intermetallic Ti6Fe7 (R-3m) was studied in MACE-MPA-0 (machine-learned potential), where its mean atomic volume equals 13.5 Å³ per atom. K3NaAu2As2 (potassium sodium gold arsenide) (Pm) (at 4 GPa) was studied in HSE06 hybrid DFT, where its lattice constant a equals 5.837 Å, its b equals 5.811 Å, its c-axis lattice parameter equals 6.088 Å, its mass per unit volume equals 5.658 g/cm^3, its mean nearest-neighbour distance equals 2.824 Å and its shortest As nearest-neighbour distance equals 2.485 Å. intermetallic TaNbPt (Fmmm) was studied in r²SCAN-L, where its density of states N(E) averaged over approximately E_F ± 0.2 eV equals 0.851 states/eV per atom. intermetallic PdIn5 (P4/mmm) (-1.5% uniaxial strain along [110]) was studied in PET-OMat-S (machine-learned potential), where its mean atomic volume equals 26.7 Å³ per atom. Within r²SCAN+rVV10, TiTaSnS6 (Cm) is found to have an average Ti-site bond length (6 nearest neighbors) of 2.452 Å. Li2MgI4 (lithium magnesium iodide) (Cmmm) was studied in PET-MAD-S 1.6 (machine-learned potential), where its mean atomic volume equals 30.6 Å³ per atom. ordered Hf0.5Zr0.5B2 (P6/mmm) was studied in DFT (PBEsol), where its mean atomic volume equals 9.9 Å³ per atom. intermetallic Zr3IrPdIn3 (P-6) was studied in MS-B86bl, where its density of states N(E) averaged over approximately E_F ± 0.2 eV equals 0.419 states/eV per atom. ZrAl2N (zirconium aluminum nitride) (Cmmm) (on the lattice of ZrTi2N) was studied in DFT (PBEsol), where its density of states N(E) averaged over approximately E_F ± 0.2 eV equals 0.547 states/eV per atom and its mean Fermi speed equals 4.678 10⁵ m/s. Li4CrFe3O8 (lithium chromium iron oxide) (P2/m) (-1.6% biaxial strain in the (001) plane) was studied in rigid-ion Morse (force field), where its E_strained − E_unstrained equals 5.771 meV atom⁻¹ and its average in-plane normal stress (+ tensile, − compressive) equals -6.873 GPa. Hg2Zn3Se2STe2 (P1) (P1 order with 59% unlike pairs) was studied in SevenNet-l3i5 (machine-learned potential), where its mean atomic volume equals 27.8 Å³ per atom. Pt5AgSi (platinum silver silicide) (P4/mmm) was studied in HISS+SOC, where its computed energy gap equals 0.00 eV. Within DFT (PBEsol), Ca2ZnAsSb (Cmc21) is found to have a mean atomic volume of 24.8 Å³ per atom. Mg2ZrTaN4 (magnesium zirconium tantalum nitride) (Imma) (Imma order with 62% unlike pairs) was studied in DFT-LDA, where its density of states N(E) averaged over approximately E_F ± 0.4 eV equals 0.138 states/eV per atom. intermetallic MnAgGa2 (P4/mmm) was studied in MACE-MPA-0 (machine-learned potential), where its B_0 equals 84 GPa. Ba4NiBiO8 (barium nickel bismuth oxide) (Cmmm) (+1.5% uniaxial strain along [001]) was studied in r2SCAN meta-GGA, where its lattice constant a equals 5.797 Å, its b equals 13.24 Å, its c-axis lattice parameter equals 5.888 Å, its mass per unit volume equals 6.944 g/cm^3, its mean nearest-neighbour distance equals 2.205 Å and its shortest O nearest-neighbour distance equals 1.957 Å.